Tricarbonyl(1,3-cyclohexadiene)ruthenium adsorbed on a full inhibitor layer of butylphosphonic acid (bound by BuPO3H2 + OH* → PC4H10O3* + H2O; 3.4 per nm²) on amorphous SiO₂ surface bearing 4.1 OH groups per nm² (in-plane cell area 1.45 nm²) was studied in rev-vdW-DF2//r2SCAN+rVV10 (remark: not checked against measurements; one patch of a glass that a learned potential made; the slab has a lower form), where its molecular adsorption energy (negative if bound) equals -0.68 eV.
H2O adsorbed on a full inhibitor layer of acetic acid (bound by AcOH + OH* → C2H3O2* + H2O; 3.9 per nm²) on amorphous Ta₂O₅ surface bearing 4.7 OH groups per nm² (in-plane cell area 1.27 nm²) was studied in HSE06-D3(BJ)//r2SCAN+rVV10 (remark: r2SCAN+rVV10 missed its lab check on layers' densities and losses; includes a rearrangement of the surface; one patch of a glass that a learned potential made; the reference surface relaxed to a lower form; the slab has a lower form), where its molecular adsorption energy (negative if bound) equals -1.06 eV.
(dimethylamino)trimethylsilane adsorbed on Ir (111), bare (in-plane cell area 1.02 nm²) was studied in r2SCAN+rVV10, where its molecular adsorption energy (negative if bound) equals -1.42 eV.
Within optB88-vdW//r2SCAN+rVV10, WF6 adsorbed on a full inhibitor layer of acetic acid (bound by AcOH + NH2* → C2H3O2* + NH3; 4.3 per nm²), less one molecule per cell, on amorphous Si₃N₄ with 4.3 NH₂ and 4.3 NH per 100 Å² of surface (in-plane cell area 1.16 nm²) (remark: not checked against measurements; one patch of a glass that a learned potential made; the slab has a lower form) is found to have a molecular adsorption energy (negative if bound) of -0.73 eV.
Within ωB97M-V//r2SCAN+rVV10, GeH4 adsorbed on H/Ge(100)-(2×1) at one H per dimer atom (in-plane cell area 1.28 nm²) (remark: not checked against measurements) is found to have a molecular adsorption energy (negative if bound) of -0.28 eV.
Tetrakis(ethylmethylamido)hafnium adsorbed on W (110), bare (in-plane cell area 1.13 nm²) was studied in rev-vdW-DF2//r2SCAN+rVV10 (remark: this method missed its lab check on desorption; crowded by its periodic images), where its molecular adsorption energy (negative if bound) equals -3.23 eV.
Within r2SCAN+rVV10, tetrakis(dimethylamido)hafnium adsorbed on a full inhibitor layer of butylphosphonic acid (bound by BuPO3H2 → PC4H10O3* + ½ H2; 5.4 per nm²) on Cu (111), bare (in-plane cell area 1.48 nm²) (remark: not checked against measurements) is found to have a molecular adsorption energy (negative if bound) of -0.54 eV.
Tricarbonyl(2,3-dimethylbutadiene)ruthenium adsorbed on amorphous Al₂O₃ surface bearing 7.2 OH groups per nm² (in-plane cell area 1.11 nm²) was studied in optB88-vdW//r2SCAN+rVV10 (remark: not checked against measurements; one patch of a glass that a learned potential made; the slab has a lower form), where its molecular adsorption energy (negative if bound) equals -1.13 eV.
Within rev-vdW-DF2//r2SCAN+rVV10, Mo(CO)6 adsorbed on a full inhibitor layer of butylamine (bound by BuNH2 → C4H10N* + ½ H2; 5.9 per nm²), less one molecule per cell, on bare Mo(110) (1.54 nm² cell) (remark: not checked against measurements; it binds more strongly between the inhibitors; its electronic state is in doubt) is found to have a molecular adsorption energy (negative if bound) of -0.40 eV.
MoOCl4 adsorbed on 4H-SiC(0001), with one H on each top Si atom (0.98 nm² cell) was studied in r2SCAN+rVV10 (remark: not checked against measurements; an electron probably moves on adsorption; on the hexagonally stacked one of this polytype's two terraces), where its molecular adsorption energy (negative if bound) equals -0.40 eV.
Within rev-vdW-DF2//r2SCAN+rVV10, tricarbonyl(trimethylenemethane)ruthenium adsorbed on a full inhibitor layer of acetic acid (bound by AcOH → C2H3O2* + ½ H2; 5.6 per nm²), less one molecule per cell, on clean (100)-oriented TiN surface (in-plane cell area 1.78 nm²) (remark: not checked against measurements) is found to have a molecular adsorption energy (negative if bound) of -0.79 eV.
Within rev-vdW-DF2//r2SCAN+rVV10, H2O adsorbed on a full inhibitor layer of butanethiol (bound by BuSH + OH* → C4H9S* + H2O; 3.0 per nm²) on hydroxylated monoclinic ZrO2(-111), with 4.5 bridging OH per nm² (1.33 nm² cell) (remark: r2SCAN+rVV10 missed its lab check on layers' densities and losses) is found to have a molecular adsorption energy (negative if bound) of -0.79 eV.
Within RPBE//r2SCAN+rVV10, HfI4 adsorbed on Pt (111), bare (in-plane cell area 1.07 nm²) (remark: not checked against measurements; its electronic state is in doubt) is found to have a molecular adsorption energy (negative if bound) of -1.37 eV.
HfCl4 adsorbed on a full inhibitor layer of pyridine (bound by pyridine + H* → C5H6N*; 1.4 per nm²), less one molecule per cell, on amorphous TiO₂ surface bearing 4.1 OH groups per nm² (in-plane cell area 1.46 nm²) was studied in ωB97M-V//r2SCAN+rVV10 (remark: not checked against measurements; one patch of a glass that a learned potential made), where its molecular adsorption energy (negative if bound) equals -2.53 eV.
MoOCl4 adsorbed on amorphous WO3 with 4.1 OH per nm² (a model of tungsten's native oxide) (1.46 nm² cell) was studied in HSE06-D3(BJ)//r2SCAN+rVV10 (remark: not checked against measurements; one patch of a glass that a learned potential made), where its molecular adsorption energy (negative if bound) equals -1.12 eV.
Within rev-vdW-DF2//r2SCAN+rVV10, tetrakis(dimethylamido)hafnium adsorbed on a full inhibitor layer of (dimethylamino)trimethylsilane (bound by SiMe3(NMe2) + H* → SiC3H9* + C2H7N; 2.5 per nm²), less one molecule per cell, on disordered RuO2 layer on Ru(0001), with 3.8 OH per nm² (a model of ruthenium's native oxide) (1.57 nm² cell) (remark: not checked against measurements; its electronic state is in doubt; one patch of a glass that a learned potential made) is found to have a molecular adsorption energy (negative if bound) of -0.84 eV.